Simulation summary

an isolated pair of neutral Mg and W atoms (lowest electronic state found) was studied in scalar-relativistic r2SCAN, where its HOMO level at 2 Å separation equals -3.93 eV, its HOMO level at 2.2 Å separation equals -3.99 eV, its HOMO level at 2.4 Å separation equals -4.05 eV and its HOMO level at 2.6 Å separation equals -4.11 eV.

The reaction OH(surface) + HCl(g) → Cl(surface) + H2O(g) on hydroxylated rutile SnO2(110), with 4.7 terminal OH and 4.7 bridging OH per nm², after replacing 9.3 OH per nm² by Cl (1.29 nm² cell) was studied in r2SCAN+rVV10 (remark: not checked against measurements; sensitive to the slab's thickness), where its avg. reaction energy, zero to current coverage equals 0.04 eV and its average reaction energy from 7.0 per nm² to this coverage equals 0.52 eV.

Within r2SCAN with semicore states, an O atom (bonded to 2 Ga and 1 Zn at 1.84 to 2.03 Å) (the higher in coupling of 2 such) in amorphous gallium-zinc oxide (5:1 Ga:Zn) (quenched, defect-free, sample ID 2) (remark: such values missed their lab check; a learned potential made the glass; the sign means little, as η is near 1) is found to have a ¹⁷O quadrupolar coupling constant C_Q of 2.32 MHz.

Within B2GP-PLYP-D3(BJ)//ωB97X-D3(BJ), the gas-phase dissociative ionization e⁻ + ScCl3(CO) → ScCl3 + CO⁺ + 2 e⁻ (remark: not checked against measurements) is found to have a 0 K thermochemical threshold energy of 14.76 eV.

Within HSE06, a Nᵢ center in wurtzite aluminium nitride (charge -2, spin 1/2, about Cs symmetry, nucleus: Al with 4 N at 1.75 to 1.92 Å, 1.75 Å from the atom with the most spin) (remark: this charge is never the stable one) is found to have a quadrupole coupling constant C_Q(²⁷Al) of -10.1 MHz, a nuclear quadrupole coupling asymmetry η of 0.66, a net spin within the atom's Voronoi cell of 0.002 electrons, an integrated s spin density inside the atomic PAW sphere of -0.002 electrons and a d-projected spin magnetization within the atom's PAW sphere of 0.005 electrons.

A Zn atom (bonded to 3 O; to 5 O without the defect; 1.92 Å from the defect) at an O vacancy (charge 0; the missing O was bonded to 1 In and 3 Zn; nearest metals In at 1.7 Å, Zn at 1.8 Å, Zn at 1.9 Å, Zn at 2.3 Å and Zn at 3.4 Å) in amorphous indium-zinc oxide (1:3 In:Zn) was studied in r2SCAN (remark: not checked against measurements; a learned potential made the glass; with the core hole its sign may differ), where its initial-state Zn 1s core-level binding energy shift relative to the Zn average in the defect-free film equals 0.57 eV and its initial-state ΔBE(Zn 1s) vs. the same atom without the defect equals 0.57 eV.

the lanthanum–lutetium neutral-atom pair in isolation (lowest state found, impact parameter b = 0, vs. E_cm) was studied in scalar-relativistic LDA (remark: not checked against measurements), where its closest-approach distance at 1 eV equals 2.025 angstrom, its closest-approach distance at 3 eV equals 1.931 angstrom, its closest-approach distance at 10 eV equals 1.750 angstrom, its closest-approach distance at 30 eV equals 1.515 angstrom, its closest-approach distance at 100 eV equals 1.239 angstrom and its closest-approach distance at 300 eV equals 0.990 angstrom.

Within B3LYP-D4/C-PCM, the transition state in the aqueous cleavage of the In-N bond of In(OH)F(H2O)-NHIn(OH)2(H2O) (a cluster model of InN) by acid hydrolysis with H3O⁺ (3 further explicit waters, etchant at 1 mol/L, hydrolysis; at this point: In-N breaks and 2 H transfers) is found to have an In(central)–N(leaving) bond length of 3.033 angstrom and a modulus of the imaginary frequency ω_i of 144 cm⁻¹.